First-principles data

the second intermediate in the aqueous cleavage of the Si-N bond of Si(OH)3-NHCH3 (a cluster model of SiCN) by water (helped by H3PO4), 3 further explicit waters, etchant at 1 mol/L, associative path; at this point: adduct by B3LYP-D4/C-PCM → interatomic distance r(Si-N) for the bond to the departing group 1.975 Å
third transition state in the aqueous cleavage of the Si-N bond of Si(NH2)2-NH in the ring Si(NH2)2NH(SiH2NH)2 (a cluster model of silicon nitride) by HF2⁻, 3 further explicit waters, etchant at 1 mol/L, associative path; at this point: H transfer by B3LYP-D4/C-PCM → interatomic distance r(Si-N) for the bond to the departing group 2.007 Å, magnitude of the imaginary frequency ν‡ 834 cm⁻¹
sixth transition state in the aqueous cleavage of the Si-N bond of Si(NH2)3-NHSi(OH)3 (a cluster model of silicon nitride) by water (helped by H3PO4), 3 further explicit waters, etchant at 1 mol/L, associative path; at this point: Si-O breaks by B3LYP-D4/C-PCM → interatomic distance r(Si-N) for the bond to the departing group 1.743 Å, magnitude of the imaginary frequency ν‡ 99 cm⁻¹
second transition state in the aqueous cleavage of the Si-N bond of SiF2-NH in the ring SiF2NH(SiH2NH)2 (a cluster model of silicon nitride) by HF with H3O⁺, 3 further explicit waters, etchant at 1 mol/L, its parts already together, associative path; at this point: 2 H transfers by B3LYP-D4/C-PCM → interatomic distance r(Si-N) for the bond to the departing group 1.805 Å, magnitude of the imaginary frequency ν‡ 945 cm⁻¹
second transition state in the aqueous cleavage of the Si-N bond of Si(OH)3-NH2 (a cluster model of silicon nitride) by H3PO4 with H3O⁺, 3 further explicit waters, etchant at 1 mol/L, its parts already together, associative path; at this point: Si-N breaks and H transfer by B3LYP-D4/C-PCM → interatomic distance r(Si-N) for the bond to the departing group 3.046 Å, magnitude of the imaginary frequency ν‡ 126 cm⁻¹
fourth intermediate in the aqueous cleavage of the Si-N bond of Si(NH2)2F-NHSiH3 (a cluster model of silicon nitride) by HF with acetic acid, 3 further explicit waters, etchant at 1 mol/L, its parts already together, associative path; at this point: adduct by B3LYP-D4/C-PCM → interatomic distance r(Si-N) for the bond to the departing group 1.836 Å, new-bond length d(Si–O) 1.741 Å, angle θ between the newly formed bond and the bond to the leaving group (LG) 91 deg
TS1 for cleavage of the Si–N bond of Si(NHSiH3)(NH2)2–NH2 (silicon nitride cluster model) by aqueous H3PO4, 3 further explicit waters, etchant at 1 mol/L, associative path; at this point: Si-O forms by B3LYP-D4/C-PCM → interatomic distance r(Si-N) for the bond to the departing group 1.883 Å, magnitude of the imaginary frequency ν‡ 95 cm⁻¹, forming Si–O bond distance 2.419 Å, angle θ between the incipient bond and the bond to the leaving group (LG) 166 deg
second transition state for cleavage of the Si-N bond in the silicon nitride cluster model Si(NH2)2F-NHSiH3 by aqueous HF2⁻, 3 further explicit waters, etchant at 1 mol/L, associative path; at this point: Si-F forms by B3LYP-D4/C-PCM → interatomic distance r(Si-N) for the bond to the departing group 1.754 Å, magnitude of the imaginary frequency ν‡ 103 cm⁻¹, forming Si–F bond distance 2.369 Å, angle θ between the incipient bond and the bond to the leaving group (LG) 173 deg
first intermediate in the aqueous cleavage of the Si-N bond of Si(OH)3-NHSiH3 (a cluster model of silicon nitride) by water (helped by acetic acid), 3 further explicit waters, etchant at 1 mol/L, associative path; at this point: adduct by B3LYP-D4/C-PCM → interatomic distance r(Si-N) for the bond to the departing group 1.971 Å
third intermediate in the aqueous cleavage of the Si-N bond of SiF3-NHSiH3 (a cluster model of silicon nitride) by water (helped by NH4⁺), 3 further explicit waters, etchant at 1 mol/L, associative path; at this point: adduct by B3LYP-D4/C-PCM → interatomic distance r(Si-N) for the bond to the departing group 1.962 Å, new-bond length d(Si–O) 1.638 Å, angle θ between the newly formed bond and the bond to the leaving group (LG) 88 deg
second transition state for Si–N bond breaking in aqueous silicon nitride etching by H2O with the aid of HF (cluster model Si(NH2)2(OH)-NHSiH3), 3 further explicit waters, etchant at 1 mol/L, associative path; at this point: H transfer by B3LYP-D4/C-PCM → interatomic distance r(Si-N) for the bond to the departing group 1.732 Å, magnitude of the imaginary frequency ν‡ 52 cm⁻¹
fifth transition state in the aqueous cleavage of the Si-N bond of Si(OSiH3)2(NH2)-NHSiH3 (a cluster model of silicon oxynitride) by water (helped by H3PO4), 3 further explicit waters, etchant at 1 mol/L, associative path; at this point: Si-O breaks by B3LYP-D4/C-PCM → interatomic distance r(Si-N) for the bond to the departing group 1.946 Å, magnitude of the imaginary frequency ν‡ 68 cm⁻¹
sixth intermediate in the aqueous cleavage of the Si-N bond of Si(NH2)2F-NHSiH3 (a cluster model of silicon nitride) by water (helped by H3PO4), 3 further explicit waters, etchant at 1 mol/L, associative path; at this point: adduct by B3LYP-D4/C-PCM → interatomic distance r(Si-N) for the bond to the departing group 1.825 Å
first transition state along the H3PO4-mediated Si–N hydrolysis pathway of an aqueous Si(NH2)2(OH)-NH2 cluster representing Si3N4, 3 further explicit waters, etchant at 1 mol/L, associative path; at this point: Si-O forms by B3LYP-D4/C-PCM → interatomic distance r(Si-N) for the bond to the departing group 1.877 Å, magnitude of the imaginary frequency ν‡ 92 cm⁻¹, forming Si–O bond distance 2.445 Å, angle θ between the incipient bond and the bond to the leaving group (LG) 177 deg
first TS on the Si–N cleavage pathway for attack of HF together with H3O⁺ on the SiCN model cluster Si(CH3)(NH2)2-NHSiH3 in water, 3 further explicit waters, etchant at 1 mol/L, its parts already together, associative path; at this point: Si-F forms by B3LYP-D4/C-PCM → interatomic distance r(Si-N) for the bond to the departing group 1.688 Å, magnitude of the imaginary frequency ν‡ 122 cm⁻¹, forming Si–F bond distance 2.413 Å, angle θ between the incipient bond and the bond to the leaving group (LG) 76 deg
third transition state in the aqueous cleavage of the Si-N bond of Si(NH2)2(OH)-NH2 (a cluster model of silicon nitride) by F⁻, 3 further explicit waters, etchant at 1 mol/L, associative path; at this point: Si-N breaks and H transfer by B3LYP-D4/C-PCM → interatomic distance r(Si-N) for the bond to the departing group 2.713 Å, magnitude of the imaginary frequency ν‡ 93 cm⁻¹
third transition state in the aqueous cleavage of the Si-N bond of Si(NHSiH3)(OSiH3)(OH)-NHSiH3 (a cluster model of silicon oxynitride) by water (helped by H3PO4), 3 further explicit waters, etchant at 1 mol/L, associative path; at this point: Si-N breaks by B3LYP-D4/C-PCM → interatomic distance r(Si-N) for the bond to the departing group 2.373 Å, magnitude of the imaginary frequency ν‡ 97 cm⁻¹
TS1 for cleavage of the Si–N bond of Si(NH2)2F–NHSiH3 (silicon nitride cluster model) by aqueous H3PO4, 2 further explicit waters, etchant at 1 mol/L, associative path; at this point: Si-O forms by B3LYP-D4/C-PCM → interatomic distance r(Si-N) for the bond to the departing group 1.687 Å, magnitude of the imaginary frequency ν‡ 60 cm⁻¹, forming Si–O bond distance 2.842 Å, angle θ between the incipient bond and the bond to the leaving group (LG) 78 deg
third intermediate in the aqueous cleavage of the Si-N bond of Si(OSiH3)3-NHSiH3 (a cluster model of silicon oxynitride) by water, 3 further explicit waters, in pure water, associative path; at this point: adduct by B3LYP-D4/C-PCM → interatomic distance r(Si-N) for the bond to the departing group 2.059 Å
transition state of the gas-phase reaction Si(CH3)3(NHSi(CH3)3) + SiH3OH → Si(CH3)3(OSiH3) + Si(CH3)3(NH2), singlet path; second reactant: a molecular model of a lone silanol, in its smallest model; surface modeled: silica by ωB97X-D3(BJ) → Si-N distance (breaking bond) 1.88 Å, Mayer bond order of the scissile silicon–nitrogen bond 0.79, H-O distance (breaking bond) 1.54 Å, Mayer bond order of the scissile hydrogen–oxygen bond 0.17, forming Si–O bond length 2.32 Å, MBO(Si···O) for the bond being formed 0.32
first intermediate in the aqueous cleavage of the Si-N bond of Si(OH)3-NHSiH3 (a cluster model of silicon nitride) by HO2⁻ (keeping its O-O bond), 3 further explicit waters, etchant at 1 mol/L, associative path; at this point: adduct by B3LYP-D4/C-PCM → interatomic distance r(Si-N) for the bond to the departing group 1.744 Å
the second transition state in the aqueous cleavage of the Si-N bond of Si(OH)3-NHCH3 (a cluster model of SiCN) by water, 3 further explicit waters, in pure water, associative path; at this point: 2 H transfers by B3LYP-D4/C-PCM → interatomic distance r(Si-N) for the bond to the departing group 1.949 Å, magnitude of the imaginary frequency ν‡ 821 cm⁻¹
third transition state in the aqueous cleavage of the Si-N bond of Si(NHSiH3)(NH2)2-NHSiH3 (a cluster model of silicon nitride) by F⁻, 3 further explicit waters, etchant at 1 mol/L, associative path; at this point: Si-N breaks by B3LYP-D4/C-PCM → interatomic distance r(Si-N) for the bond to the departing group 2.519 Å, magnitude of the imaginary frequency ν‡ 136 cm⁻¹
third transition state in the aqueous cleavage of the Si-N bond of Si(NH2)F2-N(SiH3)2 (a cluster model of silicon nitride) by acid hydrolysis with H3O⁺, 3 further explicit waters, etchant at 1 mol/L, associative path; at this point: H transfer by B3LYP-D4/C-PCM → interatomic distance r(Si-N) for the bond to the departing group 1.808 Å, magnitude of the imaginary frequency ν‡ 1022 cm⁻¹